Relaxed structures from a DFT study of interstitial H at the Zn core of the 30° Shockley partial in ZnTe (F-43m)

They can include metastable forms and reference structures, such as a clean host or a free molecule. Learned potentials proposed many of the starting structures, and made any amorphous part.

The defect in the perfect supercell (HTe288Zn288, net moment 1 μB), relaxed in r2SCAN:
577
Lattice="22.469 -21.184 0 22.469 21.184 0 0 0 17.2967" pbc="T T T"
Te 22.472 -18.536 0
Zn 24.968 -17.655 0
Te 17.478 -15.003 0
Te 24.966 -15.007 -0.001
Zn 19.974 -14.122 0
Zn 27.462 -14.126 0
Te 12.483 -11.474 0
Te 19.973 -11.474 -0.001
Te 27.459 -11.479 -0.001
Zn 14.98 -10.592 0
Zn 22.47 -10.592 -0.001
Zn 29.954 -10.593 0.002
Te 14.98 -7.944 0
Te 22.468 -7.945 -0.001
Te 29.949 -7.947 0
Zn 9.988 -7.062 0
Zn 17.477 -7.062 -0.001
Zn 24.965 -7.062 -0.002
Te 9.988 -4.414 0
Te 17.478 -4.414 -0.001
Zn 4.997 -3.532 0
Zn 12.485 -3.532 -0.001
Zn 19.974 -3.531 -0.001
Te 4.996 -0.884 0
Te 12.485 -0.884 -0.001
Te 19.974 -0.884 0
Te 34.952 -0.872 0
Te 42.447 -0.881 -0.001
Zn 0.005 0 0
Zn 7.492 -0.002 0
Zn 14.982 -0.002 -0.001
Zn 22.471 -0.001 -0.001
Zn 37.449 0.006 0.001
Te 7.491 2.645 -0.001
Te 14.982 2.645 0
Te 22.471 2.647 0.001
Te 29.961 2.646 -0.002
Te 37.451 2.654 -0.001
Zn 9.988 3.526 0
Zn 17.478 3.528 0.001
Zn 24.967 3.53 0
Zn 32.456 3.532 -0.001
Zn 39.948 3.534 0
Te 9.987 6.174 -0.001
Te 17.478 6.175 0.005
Te 24.967 6.178 0.003
Te 32.456 6.18 0
Zn 12.485 7.054 0
Zn 19.974 7.059 0.004
Zn 27.463 7.06 0.001
Zn 34.953 7.062 0
Te 12.486 9.702 0
Te 19.976 9.707 0.009
Te 27.463 9.708 0.002
Zn 14.998 10.539 0.014
Zn 22.472 10.592 0.005
Zn 29.959 10.592 0.001
Te 22.473 13.24 0.005
Te 29.96 13.239 0.001
Zn 17.531 14.124 0.014
Zn 24.969 14.122 0.002
Te 24.969 16.77 0.001
Zn 19.98 17.655 0.001
Te 15.063 13.182 0.051
Te 33.719 -7.947 2.14
Te 36.209 -4.427 2.142
Zn 31.22 -3.54 2.143
Zn 21.222 -17.654 2.162
Te 21.222 -15.006 2.162
Te 28.712 -15.007 2.161
Zn 16.229 -14.122 2.162
Zn 23.718 -14.124 2.162
Te 16.228 -11.475 2.162
Te 23.717 -11.476 2.161
Te 31.21 -11.477 2.159
Zn 11.235 -10.592 2.162
Zn 18.725 -10.592 2.161
Zn 26.213 -10.594 2.161
Te 11.235 -7.944 2.162
Te 18.724 -7.944 2.161
Te 26.211 -7.946 2.161
Zn 13.732 -7.062 2.162
Zn 21.221 -7.062 2.161
Zn 28.707 -7.063 2.161
Zn 36.229 -7.082 2.161
Te 6.244 -4.414 2.163
Te 13.733 -4.414 2.161
Te 21.223 -4.414 2.161
Te 28.717 -4.415 2.155
Zn 8.74 -3.532 2.162
Zn 16.23 -3.532 2.161
Zn 23.72 -3.532 2.159
Zn 38.699 -3.533 2.159
Te 1.252 -0.883 2.163
Te 8.74 -0.885 2.162
Te 16.23 -0.884 2.162
Te 23.719 -0.883 2.161
Te 31.211 -0.889 2.155
Te 38.7 -0.884 2.159
Zn 3.748 -0.001 2.162
Zn 11.237 -0.003 2.162
Zn 18.726 -0.001 2.162
Zn 26.216 -0.001 2.159
Zn 33.705 0.004 2.16
Zn 41.196 -0.001 2.161
Te 3.747 2.647 2.162
Te 11.236 2.645 2.162
Te 18.726 2.646 2.164
Te 26.215 2.647 2.162
Te 41.195 2.647 2.161
Te 33.704 2.651 2.161
Zn 6.244 3.529 2.161
Zn 13.733 3.526 2.163
Zn 21.222 3.529 2.164
Zn 28.712 3.529 2.16
Zn 36.201 3.532 2.162
Te 13.733 6.173 2.163
Te 21.222 6.178 2.167
Te 28.711 6.178 2.163
Te 36.201 6.18 2.162
Zn 16.233 7.046 2.174
Zn 8.74 7.059 2.161
Zn 23.718 7.06 2.165
Zn 31.207 7.061 2.162
Te 16.239 9.692 2.187
Te 23.718 9.709 2.167
Te 31.207 9.709 2.163
Zn 11.236 10.592 2.162
Zn 18.732 10.588 2.173
Zn 26.215 10.591 2.165
Te 18.745 13.236 2.186
Te 26.216 13.239 2.165
Zn 21.237 14.122 2.175
Zn 28.712 14.122 2.163
Te 21.227 16.77 2.163
Zn 23.722 17.653 2.163
Te 22.471 -18.537 4.324
Zn 24.967 -17.654 4.324
Te 17.477 -15.007 4.324
Te 24.967 -15.006 4.323
Zn 19.973 -14.124 4.324
Zn 27.464 -14.124 4.323
Te 12.483 -11.475 4.324
Te 19.972 -11.476 4.323
Te 27.464 -11.476 4.322
Zn 14.98 -10.592 4.324
Zn 22.469 -10.593 4.323
Zn 29.961 -10.593 4.32
Te 14.98 -7.945 4.324
Te 22.468 -7.945 4.323
Te 29.966 -7.946 4.317
Zn 9.987 -7.062 4.325
Zn 17.476 -7.062 4.323
Zn 24.964 -7.062 4.322
Zn 32.468 -7.068 4.302
Te 9.988 -4.415 4.324
Te 17.478 -4.414 4.323
Te 24.969 -4.414 4.32
Te 32.461 -4.419 4.311
Te 39.948 -4.415 4.322
Zn 4.996 -3.531 4.325
Zn 12.485 -3.532 4.324
Zn 19.974 -3.531 4.323
Zn 27.467 -3.533 4.317
Zn 34.96 -3.54 4.305
Te 4.996 -0.884 4.324
Te 12.485 -0.885 4.324
Te 19.974 -0.883 4.324
Te 27.464 -0.885 4.321
Te 34.956 -0.889 4.317
Te 42.443 -0.884 4.323
Zn 0.002 -0.001 4.324
Zn 7.492 -0.001 4.324
Zn 14.981 -0.003 4.324
Zn 22.471 -0.001 4.323
Zn 29.962 -0.005 4.317
Zn 37.45 -0.002 4.321
Te 7.492 2.647 4.324
Te 14.981 2.645 4.325
Te 22.47 2.648 4.326
Te 29.96 2.645 4.321
Te 37.45 2.646 4.322
Zn 9.988 3.529 4.324
Zn 17.479 3.525 4.329
Zn 24.966 3.53 4.324
Zn 32.455 3.532 4.323
Zn 39.946 3.529 4.323
Te 9.988 6.177 4.323
Te 17.48 6.172 4.337
Te 24.966 6.178 4.327
Te 32.456 6.179 4.324
Zn 12.485 7.059 4.324
Zn 19.975 7.059 4.331
Zn 27.462 7.06 4.325
Zn 34.952 7.061 4.324
Te 12.486 9.707 4.323
Te 19.976 9.707 4.337
Te 27.462 9.708 4.327
Zn 14.982 10.592 4.34
Zn 22.472 10.59 4.332
Zn 29.959 10.592 4.325
Te 22.477 13.238 4.337
Te 29.959 13.24 4.326
Zn 17.478 14.12 4.34
Zn 24.972 14.122 4.33
Te 24.969 16.77 4.325
Zn 19.975 17.652 4.324
Te 14.983 13.238 4.351
Zn 21.222 -17.654 6.486
Te 21.222 -15.007 6.485
Te 28.712 -15.007 6.485
Zn 16.228 -14.124 6.485
Zn 23.718 -14.124 6.485
Te 16.228 -11.476 6.486
Te 23.718 -11.476 6.484
Te 31.208 -11.476 6.484
Zn 11.235 -10.592 6.486
Zn 18.724 -10.593 6.485
Zn 26.215 -10.593 6.483
Te 11.236 -7.945 6.486
Te 18.723 -7.945 6.485
Te 26.216 -7.945 6.481
Te 33.706 -7.946 6.476
Zn 13.732 -7.062 6.486
Zn 21.219 -7.062 6.484
Zn 28.715 -7.063 6.478
Zn 36.203 -7.064 6.514
Te 6.244 -4.415 6.487
Te 13.733 -4.415 6.486
Te 21.223 -4.414 6.484
Te 28.714 -4.415 6.479
Te 36.203 -4.416 6.476
Zn 8.74 -3.532 6.486
Zn 16.23 -3.532 6.485
Zn 23.72 -3.532 6.482
Zn 31.212 -3.534 6.474
Zn 38.699 -3.532 6.484
Te 1.25 -0.884 6.486
Te 8.74 -0.884 6.486
Te 16.23 -0.885 6.486
Te 23.719 -0.884 6.484
Te 31.21 -0.886 6.479
Te 38.699 -0.884 6.484
Zn 3.747 -0.001 6.486
Zn 11.237 -0.002 6.486
Zn 18.726 -0.001 6.488
Zn 26.216 -0.001 6.482
Zn 33.707 -0.004 6.479
Zn 41.195 -0.001 6.485
Te 3.747 2.647 6.486
Te 11.236 2.646 6.486
Te 18.726 2.647 6.492
Te 26.215 2.647 6.485
Te 33.705 2.645 6.482
Te 41.195 2.647 6.485
Zn 6.243 3.529 6.486
Zn 13.733 3.529 6.486
Zn 21.222 3.53 6.489
Zn 28.712 3.529 6.483
Zn 36.201 3.529 6.484
Te 13.733 6.177 6.487
Te 21.221 6.178 6.494
Te 28.711 6.177 6.486
Te 36.201 6.178 6.485
Zn 8.739 7.06 6.485
Zn 16.228 7.061 6.495
Zn 23.718 7.06 6.491
Zn 31.207 7.062 6.485
Te 16.228 9.709 6.503
Te 23.718 9.708 6.495
Te 31.207 9.71 6.486
Zn 11.236 10.59 6.485
Zn 18.724 10.592 6.498
Zn 26.214 10.591 6.49
Te 18.724 13.24 6.503
Te 26.215 13.239 6.493
Zn 21.221 14.122 6.496
Zn 28.711 14.121 6.489
Te 21.223 16.77 6.487
Zn 23.719 17.652 6.487
Te 22.471 -18.537 8.648
Zn 24.967 -17.655 8.648
Te 17.477 -15.006 8.647
Te 24.966 -15.007 8.647
Zn 19.973 -14.124 8.647
Zn 27.463 -14.124 8.647
Te 12.483 -11.475 8.648
Te 19.973 -11.476 8.647
Te 27.462 -11.476 8.646
Zn 14.98 -10.593 8.647
Zn 22.469 -10.593 8.646
Zn 29.958 -10.593 8.644
Te 14.98 -7.945 8.648
Te 22.467 -7.945 8.645
Te 29.959 -7.945 8.643
Zn 9.988 -7.062 8.648
Zn 17.476 -7.062 8.647
Zn 24.963 -7.062 8.641
Zn 32.456 -7.063 8.633
Te 9.989 -4.414 8.648
Te 17.478 -4.415 8.647
Te 24.967 -4.415 8.644
Te 32.457 -4.415 8.639
Te 39.946 -4.414 8.648
Zn 4.995 -3.532 8.648
Zn 12.485 -3.532 8.648
Zn 19.975 -3.533 8.647
Zn 27.464 -3.532 8.641
Zn 34.953 -3.532 8.634
Te 4.995 -0.884 8.648
Te 12.485 -0.884 8.648
Te 19.975 -0.885 8.648
Te 27.463 -0.884 8.644
Te 34.953 -0.883 8.643
Te 42.443 -0.883 8.648
Zn 0.002 -0.001 8.648
Zn 7.492 -0.002 8.648
Zn 14.982 -0.002 8.648
Zn 22.472 -0.002 8.647
Zn 29.96 -0.002 8.64
Zn 37.449 0 8.645
Te 7.492 2.646 8.648
Te 14.982 2.646 8.648
Te 22.471 2.646 8.65
Te 29.96 2.647 8.645
Te 37.449 2.648 8.646
Zn 9.988 3.529 8.648
Zn 24.968 3.529 8.648
Zn 32.455 3.533 8.641
Zn 39.946 3.53 8.647
Te 9.987 6.177 8.647
Te 32.456 6.18 8.646
Zn 12.483 7.06 8.648
Zn 27.464 7.059 8.649
Zn 34.952 7.061 8.646
Te 12.483 9.708 8.648
Zn 29.96 10.591 8.649
Te 29.961 13.239 8.649
Te 24.968 16.769 8.648
Zn 19.973 17.653 8.648
Zn 17.477 3.535 8.653
Te 17.474 6.185 8.661
Te 24.968 6.177 8.651
Zn 19.972 7.063 8.656
Te 19.969 9.711 8.663
Te 27.464 9.707 8.65
Zn 14.979 10.596 8.665
Zn 22.467 10.592 8.656
Te 14.973 13.244 8.688
Te 22.462 13.24 8.661
Zn 17.472 14.121 8.665
Zn 24.961 14.12 8.654
Zn 21.223 -17.654 10.81
Te 21.221 -15.006 10.809
Te 28.711 -15.008 10.809
Zn 16.229 -14.122 10.809
Zn 23.718 -14.124 10.809
Te 16.229 -11.474 10.809
Te 23.716 -11.476 10.808
Te 31.205 -11.478 10.807
Zn 11.236 -10.592 10.81
Zn 18.725 -10.592 10.809
Zn 26.212 -10.594 10.807
Te 11.236 -7.945 10.81
Te 18.725 -7.945 10.809
Te 26.206 -7.946 10.804
Te 33.703 -7.947 10.796
Zn 13.732 -7.062 10.81
Zn 21.221 -7.062 10.808
Zn 28.699 -7.061 10.797
Te 6.244 -4.415 10.81
Te 13.733 -4.414 10.81
Te 21.223 -4.415 10.809
Te 28.71 -4.414 10.804
Te 36.203 -4.411 10.797
Zn 8.74 -3.532 10.81
Zn 16.23 -3.532 10.809
Zn 23.72 -3.532 10.807
Zn 31.207 -3.53 10.8
Zn 38.699 -3.527 10.809
Te 1.251 -0.884 10.81
Te 8.74 -0.884 10.81
Te 16.23 -0.884 10.81
Te 23.72 -0.884 10.809
Te 31.207 -0.882 10.803
Te 38.699 -0.88 10.808
Zn 3.747 -0.002 10.81
Zn 11.237 -0.002 10.809
Zn 18.727 -0.002 10.81
Zn 26.217 -0.002 10.808
Zn 33.7 0.012 10.797
Zn 41.196 0 10.81
Te 3.747 2.646 10.809
Te 11.237 2.646 10.809
Te 18.727 2.646 10.811
Te 26.216 2.646 10.81
Te 41.195 2.648 10.809
Te 33.703 2.657 10.804
Zn 6.243 3.528 10.809
Zn 13.734 3.527 10.809
Zn 21.223 3.529 10.812
Zn 28.713 3.529 10.808
Zn 36.201 3.534 10.807
Te 13.734 6.175 10.808
Te 21.223 6.177 10.815
Te 28.712 6.177 10.811
Te 36.201 6.181 10.809
Zn 8.738 7.058 10.809
Zn 16.224 7.076 10.823
Zn 23.72 7.059 10.813
Zn 31.208 7.061 10.809
Te 16.215 9.729 10.84
Te 23.719 9.707 10.815
Te 31.208 9.709 10.811
Zn 11.231 10.589 10.808
Zn 18.717 10.597 10.823
Zn 26.215 10.59 10.812
Te 18.701 13.245 10.84
Te 26.216 13.238 10.812
Zn 21.205 14.121 10.823
Zn 28.712 14.122 10.811
Te 21.225 16.769 10.808
Zn 23.721 17.651 10.81
Zn 36.201 -7.061 10.867
Zn 32.422 -7.059 12.926
Zn 34.942 -3.5 12.93
Te 22.471 -18.537 12.971
Zn 24.968 -17.655 12.971
Te 17.477 -15.003 12.971
Te 24.965 -15.007 12.971
Zn 19.974 -14.122 12.971
Zn 27.461 -14.126 12.97
Te 12.484 -11.474 12.972
Te 19.973 -11.474 12.971
Te 27.458 -11.478 12.97
Zn 14.98 -10.592 12.972
Zn 22.47 -10.593 12.971
Zn 29.955 -10.597 12.967
Te 14.981 -7.944 12.972
Te 22.468 -7.945 12.97
Te 29.935 -7.948 12.961
Zn 9.988 -7.062 12.972
Zn 17.477 -7.062 12.971
Zn 24.964 -7.062 12.969
Te 9.988 -4.414 12.972
Te 17.478 -4.414 12.971
Te 24.967 -4.414 12.97
Te 32.456 -4.412 12.962
Te 39.957 -4.41 12.966
Zn 4.996 -3.532 12.972
Zn 12.485 -3.532 12.972
Zn 19.975 -3.532 12.971
Zn 27.464 -3.532 12.968
Te 4.995 -0.884 12.972
Te 12.485 -0.884 12.972
Te 19.975 -0.884 12.972
Te 27.464 -0.884 12.97
Te 34.949 -0.859 12.961
Te 42.446 -0.882 12.972
Zn 0.004 0 12.972
Zn 7.492 -0.002 12.972
Zn 14.982 -0.002 12.972
Zn 22.472 -0.001 12.972
Zn 29.961 -0.001 12.968
Zn 37.452 0.007 12.968
Te 7.491 2.645 12.971
Te 14.982 2.646 12.972
Te 22.471 2.646 12.973
Te 29.961 2.647 12.971
Te 37.45 2.654 12.97
Zn 9.988 3.527 12.971
Zn 17.478 3.528 12.972
Zn 24.968 3.529 12.973
Zn 32.456 3.533 12.97
Zn 39.948 3.534 12.971
Te 9.987 6.175 12.971
Te 17.479 6.175 12.974
Te 24.968 6.177 12.975
Te 32.456 6.18 12.972
Zn 12.486 7.052 12.969
Zn 19.975 7.06 12.977
Zn 27.464 7.06 12.973
Zn 34.953 7.062 12.972
Te 12.485 9.698 12.965
Te 19.974 9.708 12.979
Te 27.464 9.708 12.974
Zn 14.966 10.634 13.003
Zn 22.471 10.59 12.977
Zn 29.96 10.591 12.973
Te 22.473 13.238 12.974
Te 29.96 13.239 12.973
Zn 17.432 14.123 13.004
Zn 24.969 14.121 12.973
Te 24.969 16.769 12.972
Zn 19.983 17.654 12.97
Te 14.914 13.286 13.093
Zn 21.227 -17.649 15.134
Te 21.223 -15.003 15.134
Te 28.705 -15.014 15.133
Zn 16.229 -14.121 15.134
Zn 23.72 -14.122 15.134
Te 16.229 -11.474 15.134
Te 23.717 -11.475 15.133
Te 31.189 -11.493 15.134
Zn 11.235 -10.592 15.134
Zn 18.725 -10.592 15.134
Zn 26.213 -10.593 15.133
Te 33.623 -8.004 15.084
Te 11.236 -7.944 15.134
Te 18.725 -7.944 15.134
Te 26.21 -7.945 15.132
Zn 13.732 -7.062 15.134
Zn 21.221 -7.062 15.133
Zn 28.706 -7.062 15.135
Te 6.244 -4.414 15.134
Te 13.733 -4.414 15.134
Te 21.223 -4.414 15.133
Te 28.714 -4.415 15.13
Te 36.229 -4.32 15.087
Zn 8.74 -3.532 15.134
Zn 16.23 -3.532 15.133
Zn 23.72 -3.532 15.132
Zn 31.212 -3.533 15.131
Zn 38.74 -3.501 15.124
Te 1.251 -0.884 15.134
Te 8.74 -0.884 15.134
Te 16.23 -0.884 15.134
Te 23.72 -0.884 15.134
Te 31.21 -0.884 15.13
Te 38.709 -0.859 15.133
Zn 3.747 -0.003 15.134
Zn 11.237 -0.002 15.134
Zn 18.727 -0.001 15.134
Zn 26.217 -0.002 15.133
Zn 33.704 0.006 15.134
Zn 41.206 0.012 15.134
Te 3.745 2.644 15.134
Te 11.236 2.645 15.134
Te 18.726 2.647 15.135
Te 26.216 2.647 15.135
Te 33.704 2.653 15.133
Te 41.199 2.657 15.134
Zn 6.241 3.524 15.134
Zn 13.733 3.527 15.134
Zn 21.223 3.529 15.136
Zn 28.713 3.529 15.134
Zn 36.201 3.534 15.134
Te 13.733 6.174 15.134
Te 21.223 6.177 15.139
Te 28.712 6.178 15.135
Te 36.201 6.181 15.134
Zn 8.732 7.046 15.134
Zn 16.231 7.052 15.135
Zn 23.719 7.06 15.137
Zn 31.208 7.062 15.134
Te 16.235 9.699 15.136
Te 23.719 9.708 15.139
Te 31.208 9.71 15.135
Zn 11.223 10.535 15.125
Zn 18.729 10.589 15.144
Zn 26.216 10.591 15.136
Te 18.737 13.238 15.136
Te 26.216 13.239 15.136
Zn 21.232 14.123 15.136
Zn 28.712 14.122 15.135
Te 21.227 16.771 15.135
Zn 23.722 17.652 15.135
Zn 36.095 -6.987 15.317
H 35.275 -6.436 16.729
Zn 32.454 -7.078 17.272
Te 24.968 -4.414 17.294
Te 32.473 -4.425 17.278
Te 39.954 -4.413 17.294
Zn 27.466 -3.533 17.293
Zn 34.969 -3.524 17.274
Te 27.465 -0.884 17.294
Zn 29.962 -0.002 17.293
